First-principles data

Q: What does r²SCAN give for the Si-N pair (Si on Cu's site and interstitial N) in cubic Cu (space group No. 225) (supercell size: 108 sites) (remark: not checked against measurements; only an order of magnitude, with no vibrational entropy)?
A: The log10 of the equilibrium association constant K = [XY]/([X][Y]) in dilute solution at 100 °C (pair and free-solute concentrations per host atom) is 6.5 and the log10 of the equilibrium association constant K = [XY]/([X][Y]) in dilute solution at 400 °C (pair and free-solute concentrations per host atom) is 3.9.

Q: What does PBEsol on rescaled r2SCAN geometries give for the F-H pair (F off-centre on a vacant Al site and interstitial H) in cubic Al (space group No. 225) (supercell size: 108 sites) (remark: not checked against measurements; takes r2SCAN's k-mesh correction, which is too large for this functional; may include binding to the vacancy beside F; the interaction reaches far, so further shells and periodic images may matter; only an order of magnitude, with no vibrational entropy)?
A: The log10 of the equilibrium association constant K = [XY]/([X][Y]) in dilute solution at 100 °C (pair and free-solute concentrations per host atom) is 5.3 and the log10 of the equilibrium association constant K = [XY]/([X][Y]) in dilute solution at 400 °C (pair and free-solute concentrations per host atom) is 3.1.